According to mBJ, Ca1 F2 Hf1 O2 (space group R3m) has a theoretical band gap of 6.35 eV.
At the PBEsol level, Al2 In1 O6 Sc1 (space group R3) shows a volume of 10.3 Å³ per atom.